DFT results

* Ga6Al2N5As3 in P1: DFT-r2SCAN lattice constant a 3.480 Å, lattice constant b 6.703 Å, lattice constant c 10.72 Å
* NbW3Se6Te2 in No. 156, Sb substituting for Te (site 1 of 2), 1 in 8: MN15-L density of states within about 0.4 eV of the Fermi level 0.347 states/eV per atom